theta-Al2O3 [C2/m], Ga on Al's site next to a vacancy of O, charge +1, spin 1/2, on the Al site with 4 O at a mean 1.77 Å and the O site with 3 Al at a mean 1.83 Å, about Cs symmetry, nucleus: Al with 5 O at 1.83 to 1.96 Å, 3.36 Å from the atom with the most spin, mean of 2 alike / HSE (remark: this charge is never the stable one; the isotropic part lacks core polarization) / ²⁷Al isotropic hyperfine coupling constant 16.1 MHz / ²⁷Al anisotropic hyperfine constant b (A∥ = a + 2b) 3.59 MHz
bare GaN(10-10), ordered monolayer of the phosphonic acid C2H7O3P (R-PO(OH)2 → RPO3H* + H*, R = ethyl, H* on a surface anion), 3.04 molecules per nm², 1 per cell / r²SCAN+rVV10 on rev-vdW-DF2 geometries (remark: this kind of calculation missed its lab check; such changes were mostly too negative; protons moved, so the layer isn't quite the equation's product) / work function change upon coating (vacuum level shift, no band bending) 0.45 eV
amorphous SiO2 with 4.1 OH/nm², gain peak (mostly the O-H stretch of OH bonded to Si; the higher in wavenumber of 2 such) in the infrared difference spectrum (after less before, reacting groups only, field normal to the surface, 20 cm-1 line width) of the step O-H* + O-Ru(C5H5)* → (O)2Ru* + CpH (earlier: RuCp2 binds at O-H and loses Cp as CpH), cell covering 1.5 square nanometres / r²SCAN+rVV10 (remark: not checked against measurements; one small patch, and a learned potential made the glass; the product may have lower forms) / per-cell gain in infrared absorption intensity, given as that of one equally tall line 10 km/mol
the aqueous equilibrium [Pt(OH)4(H2O)2] + C2H4O2 ⇌ [Pt(C2H3O2)(OH)3(H2O)2] + H2O, ligand, in any protonation state: acetate / PBE0-D3(BJ)/SMD//B3LYP-D4 with 12 explicit outer waters (remark: not checked against measurements, and ωB97M-V/SMD's mean absolute error on binding constants is 2.5 log units) / log K at 25 °C 5.6
Ru [P63/mmc], ordered alloy with Li on 1 of 16 Ru sites, neutral Ru15Li supercell, space group P-6m2 / r²SCAN (remark: good to about 1 Å³) / volume change per Li atom relative to the pure host -1.4 Å^3
monoclinic HfO2 [P21/c], Sc on Hf's site next to W on Hf's site, charge +2, spin 1/2, about C1 symmetry, nucleus: Sc with 7 O at 2.09 to 2.30 Å, part of the defect, 2.18 Å from the atom with the most spin / PBEsol on HSE06 geometries (remark: transition-metal guests' couplings missed their lab check) / ⁴⁵Sc isotropic hfc constant -6.70 MHz / axial ⁴⁵Sc HFC parameter b (A∥ = A_iso + 2b) 0.33 MHz
In-Ga-Zn oxide (amorphous, 10:1:1 metal atomic ratio), O atom (bonded to 3 In; 3.91 Å from the defect) at interstitial H (charge -1; as a hydroxyl; nearest metals Ga at 2.5 Å, In at 2.7 Å, In at 2.9 Å, In at 2.9 Å and In at 2.9 Å) / HSE06 on r²SCAN geometries (remark: such values missed their lab check; a learned potential made the glass; metals trap two of the electrons, and in HSE06 such forms are almost never as stable as charge +1) / oxygen-17 quadrupolar coupling C_Q 4.95 MHz
bare hexagonal La2O3(0001), ordered monolayer of the thiol C18H38S (R-SH → RS* + H*, R = octadecyl, H* on a surface anion), 4.99 molecules per nm², 2 per cell / rev-vdW-DF2 (remark: includes a rearrangement of the surface) / total number of gauche linkages in the tails 0 per cell / average number of bonds formed with the substrate 3 per molecule / average S–La bond length (molecule–surface) 3.07 Å
baddeleyite (O2Zr), aluminum-gallium pair (Al_Zr–Ga_Zr), net charge 0 e / r²SCAN (remark: such values missed their lab check) / initial-state shift in O 1s core-electron binding energy (ΔCEBE) from its perfect-crystal value, for a single atom 4.9 Å from the defect center 0.30 eV
splitting of surface-bound SiF2CH3 into surface-bound SiFCH3 and one fluorine adatom on the nickel/silicon-terminated (010) face of NiSi (b the shortest axis, c the longest) / rev-vdW-DF2 (remark: not checked against measurements) / energy of reaction with all species adsorbed separately -0.39 eV
amorphous Si3N4 functionalized with NH2 (4.3/nm²) and NH (4.3/nm²), etch step (*N)3SiF + HF(g) → (*N)2SiF2 + *NH (HF breaking the Si-N back bond, with a neighbouring group of the surface as the proton's relay), Si site with initial bond lengths Si-F 1.60 Å and Si-N 1.73, 1.76, 1.78 Å, breaking the 1.78 Å bond, 1.16 nm² cell / RPBE//r²SCAN+rVV10 (remark: not checked against measurements; one patch of a glass that a learned potential made; one site of one small amorphous model; the surface is metastable, as it has a lower form) / energy of adsorption before reaction (negative = favourable) -0.48 eV
the reaction Ni(dmap)2* + O* → Ni(CH3N(CH3)CH2C(CH3)O)(dmap)* + OH* on Ni(111), dmap: 1-dimethylamino-2-propoxide / optB88-vdW//rev-vdW-DF2 (remark: this method puts whole depositions too far uphill) / energy of reaction with all species adsorbed separately -0.12 eV
interface diffusion of Al along the Ir(111)‖3C-SiC(111) coincidence interface (Si-terminated 3C-SiC), coincidence-site match of 4:3 surface cells, θ = 30°, SiC strain 1.9%, 1.9% / GGA-PBEsol (remark: the same calculation in r2SCAN missed its lab check; an idealized interface) / energy barrier for migration along [-101] of the pair formed by Al on an Ir site and an Ir vacancy 2.89 eV / energy barrier for migration along [1-21] of the pair formed by Al on an Ir site and an Ir vacancy 2.89 eV
H-terminated Si(111) (one H per surface Si atom), etch step (*Si)GeH2(OH) + H(g) → *Si• + GeH3(OH)(g) (H• breaking the last Ge-Si back bond, from the Ge side), computational cell spanning 1.15 nm² in the surface plane / r²SCAN+rVV10 / dipole change Δμ per cell along the outward surface normal (TS minus starting surface) 0.28 e Å / Hirshfeld charge on the reacting Si atom at the transition state 0.01 e / Hirshfeld charge on the reacting Ge atom at the transition state 0.26 e / Hirshfeld charge on the reacting H atom at the transition state -0.02 e / change in outward dipole moment per cell after the reaction step and removal of any gaseous product, relative to the surface before the step 0.17 e Å
In-Ga-Zn oxide (amorphous, 2:1:1 metal atomic ratio), O atom (bonded to 2 In and 2 Ga; 2.31 Å from the defect) at interstitial H (charge +1; as a hydroxyl; nearest metals In at 2.5 Å, In at 2.5 Å, Ga at 2.5 Å, Ga at 2.5 Å and In at 2.9 Å) / r²SCAN (remark: not checked against measurements; a learned potential made the glass; without the cell's charged background, about 0.2 eV higher per unit of positive charge; with the core hole its sign may differ) / O 1s XPS binding energy shift (initial-state approximation) referenced to the mean of all O sites in the defect-free film 0.46 eV / initial-state ΔBE(O 1s) vs. the same atom without the defect 0.04 eV
Al5W [P6322], nitrogen-vacancy pair (N_i–V_Al), vacancy on the 2b Al site, in a hole beside the vacant site / RPBE (remark: not checked against measurements; probably only metastable against splitting into two defects) / formation energy above that of the most favorable N site, at the Al-rich extreme where the formation energy of a native defect falls to zero 1.98 eV / formation energy above that of the most favorable N site, at the W-rich extreme where the formation energy of a native defect falls to zero 1.50 eV / defect formation energy relative to the lowest-energy N site, with chemical potentials halfway between their extremes 1.74 eV